amorphous SiO2 with 4.1 OH per nm², band of the symmetric C-H stretch of CH2 bonded to C and N (one mode per cell) at the reacting site after the step (O)2Hf(NEtMe)2* + H2O → (O)2Hf(NEtMe)(OH)* + HNEtMe (earlier: Hf(NEtMe)4 binds at O-H and loses NEtMe as HNEtMe, then the grafted group loses NEtMe as HNEtMe to another O-H), 1.5 nm² cell
functional: PBEsol
remark: not checked against measurements; one small patch, and a learned potential made the glass; the product may have lower forms
I_IR per cell (E ⊥ surface): 8.2 km/mol